With HSE06 (partly with r2SCAN force constants) + T-matrix and Boltzmann transport, we obtain for iron replacing carbon in 4H-silicon carbide (4H, C k site, neutral charge state, off-site Fe (interstitial–vacancy-like), defect concentration 1×10²⁰ cm⁻³) (remark: the same calculation in r2SCAN missed its lab check; from a small supercell, whose images affect the defect strongly) an average phonon-defect scattering rate at 2 THz due to force-constant changes only of 0.35 ns⁻¹, an average phonon-defect scattering rate at 3 THz due to force-constant changes only of 2.2 ns⁻¹, an average phonon-defect scattering rate at 4 THz due to force-constant changes only of 11 ns⁻¹, an average phonon-defect scattering rate at 6 THz due to force-constant changes only of 130 ns⁻¹, an average phonon-defect scattering rate at 8 THz due to force-constant changes only of 130 ns⁻¹ and an average phonon-defect scattering rate at 12 THz due to force-constant changes only of 140 ns⁻¹.
Calculations on polar orthorhombic Hf0.5Zr0.5O2 whose cation sites are 6.25% Y and 3.12% Ce, with 1.56% of the O sites vacant to compensate (fully relaxed Zr15Hf14Y2CeO63 supercell, one special quasi-random structure) with r2SCAN+rVV10 yield an orientationally averaged static dielectric constant, clamped cell of 23.6, a low-frequency dielectric constant along [100], the long axis, at constant strain of 20.6, a static dielectric tensor component ε22 at constant strain of 24.7 and a static dielectric tensor component ε33 at fixed strain, with 3 along the polar axis c of 25.6.
With r2SCAN+rVV10, we obtain for wurtzite GaN with 50% Sc on the cation sublattice ((0001) film, in-plane biaxial strain 0%, a single quasi-random Ga24Sc24N48 configuration) (remark: not checked against measurements) a thickness-extensional coupling factor squared, k_t² of 26.8 %.
Calculations on polar orthorhombic Hf0.5Zr0.5O2 (space group 29) with cation-site Ca at 6.25% and compensating O vacancies on 3.12% of the O sublattice ((001)-oriented film, ε = -2% (biaxial), one Hf15Zr15Ca2O62 special quasirandom structure, monodomain, x1 along the long cell axis, x3 along P referenced to fluorite) with DFT (PBEsol) (remark: not checked against measurements) yield a C11 of 386 GPa, a C22 of 362 GPa, a C33 of 393 GPa, a C23 of 144 GPa, a C13 of 139 GPa and a C12 of 189 GPa.